DFT results

Calculations on SnGe2O6 (C2) with WC (remark: doubtful: it includes the strain energy of another functional's geometry) yield an energy of mixing from GeO2 and SnO2 in the R32 structure of -5.940 meV/atom.